(101)-oriented Cu$_{2}$FeGeSe$_{4}$ surface in I$\bar{4}$2m, terminated by half a plane of Ge over Se by r2SCAN => local magnetic moment of the topmost Fe atoms 3.33 μB